Simulation summary

[r2SCAN+rVV10] NO2 (P21/m), (201) surface: surface energy = 0.2 J/m²
[r2SCAN+rVV10] tetragonal Th4AuBi2As (P4/mmm), (201) slab: surface energy = 1.0 J/m²
[r2SCAN] Sc5Co2Pd4Sn2Sb3 (I-4m2), (100) surface: surface energy = 1.4 J/m²
[r2SCAN+rVV10] cubic Sr4Bi6O19 (I23), (211) slab (remark: may be polar): surface energy = 1.0 J/m²
[r2SCAN+rVV10] cubic AsTe3 (Ia-3d), (100) slab: surface energy = 0.3 J/m²
[r2SCAN+U] trigonal MnFe6In3GaTiO18 (P3), (0001) slab: surface energy = 1.2 J/m²
[r2SCAN] rhombohedral Y2ScO3N (R3m), (11-20) slab: surface energy = 1.2 J/m²
[r2SCAN] tetragonal Zr2TiO6 (I4_1/amd), (101) slab: surface energy = 0.9 J/m²
[r2SCAN] orthorhombic cesium strontium bromide (CsSrBr3) (Pnma), (001) slab: surface energy = 0.2 J/m²
[r2SCAN] orthorhombic HfMnGe (Pnma), (210) slab: surface energy = 1.7 J/m²
[r2SCAN] Ta24Os5Au3 (Im-3), (110) surface: surface energy = 3.1 J/m²
[r2SCAN+rVV10] monoclinic CaMgAg2Bi2 (P2_1/m), (210) slab: surface energy = 0.6 J/m²
[r2SCAN] cubic Mn7Ir (Fm-3m), (331) slab: surface energy = 1.9 J/m²
[r2SCAN+rVV10] orthorhombic CsBaBi (Pnma), (101) slab: surface energy = 0.4 J/m²
[r2SCAN] orthorhombic PtIn3 (Immm), (031) slab: surface energy = 0.8 J/m²
[r2SCAN] ZnGaAsPo (P63mc), (11-20) surface: surface energy = 0.3 J/m²
[r2SCAN+rVV10] cubic Zr4CoPd4Sn4 (P-43m), (110) slab: surface energy = 1.9 J/m²
[r2SCAN] hexagonal TiWN2 (P6_3/mmc), (10-13) slab: surface energy = 1.4 J/m²
[r2SCAN] orthorhombic Ta2MnB4 (Immm), (015) slab: surface energy = 2.8 J/m²
[r2SCAN+rVV10] tetragonal Cs4SnTe4 (I-42m), (001) slab: surface energy = 0.2 J/m²
[r2SCAN] monoclinic MnFeSi2 (P2_1), (021) slab: surface energy = 1.9 J/m²
[r2SCAN] CoN (F-43m), (110) surface: surface energy = 1.5 J/m²
[r2SCAN] monoclinic cobalt monogermanide (CoGe) (P2_1/c), (100) slab: surface energy = 1.0 J/m²
[r2SCAN+rVV10] 2H-MoS2 (P63/mmc), (0001) surface: surface energy = 0.2 J/m²